Crystal  Space group  Theory  Remark  d_min(Nb-Nb) [Å]
Nb  Im-3m  rev-vdW-DF2  has imaginary modes  2.851